First-principles data

formula & case & method & remark & calculated VBM–CBM gap (counting any defect levels) [eV] \\
\hline
non-polar orthorhombic (Pbcn) HfO2 with uncompensated vacancies on 3.12% of the O sites & clamped to the polar phase's (001) plane at 0% biaxial strain, in its own lowest orientation, Hf32O62 cell & HSE06 on r2SCAN+rVV10 geometries & not checked against measurements & 1.96 \\